Computed values

| compound | system | method | remark | third-layer segregation energy relative to the ninth atomic layer (negative if favorable) [eV] | E_seg (atomic layer 9 → 5, negative = favorable) [eV] | ΔE_seg, 9th → 7th atomic layer (< 0 if favourable) [eV] |
|---|---|---|---|---|---|---|
| clean GaAs(001)-c(4×4)β, strained by +3.0% in its plane | neutral In atom on Ga's site, 1.35 nm² supercell | rev-vdW-DF2//r²SCAN+rVV10 | r2SCAN+rVV10 missed its lab check | -0.22 | -0.04 | -0.04 |